First-principles data

1. monoclinic ordered SnPtS3.5Te0.5 (No. 8), neutral S-site vacancy (site 1 of 5), 24-atom cell, from the pure elements: r2SCAN defect formation energy 1.69 eV
2. monoclinic ordered CdS0.375Se0.375Te0.25 (No. 6), neutral H in an interstitial position, 32-atom cell, from the pure elements: PBEsol+D3 (remark: doubtful: it includes the strain energy of another functional's geometry) defect formation energy 1.39 eV
3. monoclinic Ge3Sb2Se2Te4 (No. 8), neutral Se on the Sb site (site 2 of 2), 33-atom cell, from the pure elements: r2SCAN (remark: doubtful: it includes the strain energy of another functional's geometry) defect formation energy 0.85 eV
4. monoclinic LaRhSr2 (No. 8), neutral Rh-site vacancy, 36-atom cell, from the pure elements: r2SCAN+SOC (remark: doubtful: it includes the strain energy of another functional's geometry) defect formation energy 1.00 eV
5. In6AlSb7 (R3), neutral Sb interstitial, 42-atom cell, from the pure elements: PBEsol defect formation energy 2.23 eV
6. trigonal Ca3LaZn8 (No. 143), neutral Ca-site vacancy (next to 1 Ca, 3 La and 12 Zn), 36-atom cell, from the pure elements: HSE06 (remark: doubtful: it includes the strain energy of another functional's geometry) defect formation energy 0.88 eV
7. monoclinic C3Mo2W4 (No. 8), neutral C-site vacancy (site 1 of 2), 27-atom cell, from the pure elements: MS-PBEl (remark: doubtful: it includes the strain energy of another functional's geometry) defect formation energy 0.43 eV
8. monoclinic GeNa2O4Zn (No. 7), neutral Zn on the Na site (site 1 of 2), 32-atom cell, from the pure elements: HSE06 (remark: doubtful: it includes the strain energy of another functional's geometry) defect formation energy 2.60 eV